We ran r2SCAN on triclinic BiFe15Pt40 (P1) and found that its largest atomic moment is 3.46 μB, its magnetisation is 0.88 T, its size of the spin polarisation at Fermi level is 52 % and its lead of parallel spins over the best other order is 25 meV per magnetic atom.